DFT results

Crystal, Symmetry, Case, Theory, Remark, Result, measured
Ti4InBiN2, P-6m2, "(11-20) surface, 4.8 Å film", HSE06, doubtful: it includes the strain energy of another functional's geometry, γ_surf 1.40 J m-2, -
HgCd5SbSe5, "R3, No. 146", pair in the close arrangement, HSE06, doubtful: it includes the strain energy of another functional's geometry, pairwise interaction energy ΔE_int (positive = repulsive) -0.983 eV, -
NaGeBiTe3, P3m1, "(11-20) surface, 10.8 Å film", r2SCAN, -, valence band maximum below the vacuum level 4.84 eV, -
Mg2Ag4SnGeSe8, C2, -, mBJ, -, hole eff. mass (directional harmonic avg.) 0.636 mₑ; median optical transition energy 5.453 eV, -
TiMnInS3, "Cmcm, No. 63", "neutral indium antisite on the titanium site, cell size N_atoms = 36", PBEsol, not the ground state, D(E) averaged from about 0.4 eV below to about 0.4 eV above EF 0.531 states/eV per atom; spin polarization near the Fermi level -29.37 %; total spin magnetic moment of the cell 16.81 μB; largest single-site spin moment (m_max) 2.865 μB, -
CdCu2SiS4, "Pmn21, No. 31", "substitutional vanadium on the cadmium site, 1 of 4 replaced", HSE06, -, computed largest gap near EF 2.079 eV; computed HOMO-LUMO energy gap ΔEHL 2.079 eV; total spin magnetic moment of the cell 3 μB; largest single-site spin moment (m_max) 2.554 μB, "undoped CdCu2SiS4 (wurtz-stannite, Pmn21): band gap = 2.45 eV (300 K, indirect)"
TlLaSeTe, "R3m, No. 160", -, PBEsol, -, hole eff. mass (directional harmonic avg.) 0.284 mₑ; VRH shear modulus G 18.53 GPa; modulus of elasticity (Hill average) 47.25 GPa; C11 61.37 GPa; C12 19.78 GPa, -
AgTi, -, "(101)-oriented film, thickness ~14 Å, Cu replacing the outermost Ag atoms", r2SCAN, -, computed energy gap 0.00 eV, -
CuMn2GeO6, R3, -, optPBE-vdW, doubtful: it includes the strain energy of another functional's geometry, ΔHf -1.58 eV atom⁻¹, -
IrGe4, "P3121, No. 152", "substitutional iron on the iridium site, 1 of 6 replaced", PBEsol, -, substitutional energy 0.81 eV, -
Mo3Ta2, "R-3m, No. 166", "neutral tantalum vacancy defect, Ta-rich limit, 35-atom supercell", r2SCAN+SOC, doubtful: it includes the strain energy of another functional's geometry, E_f 4.74 eV, -
Zr3Mn8Ga, P3m1, "neutral Zr vacancy (next to 1 Ga, 12 Mn and 3 Zr), 36-atom cell", r2SCAN, "doubtful: the cells may be in different spin or electronic states, so their differences needn't come from the stated change", total spin magnetic moment of the cell 2.277 μB; largest single-site spin moment (m_max) 2.457 μB, -